DFT results

Pb3ZrTi2O9 (Cmmm), at 2 GPa
functional: r2SCAN
distance from oxygen to the furthest atom in its first coordination sphere: 2.092 Å
volume change: -1.145 %